RhCu$_2$Al$_4$ in Cmmm, orthorhombic by hybrid DFT (HSE06) → lowest zone-center optical phonon frequency (negative if imaginary) 101.7 cm-1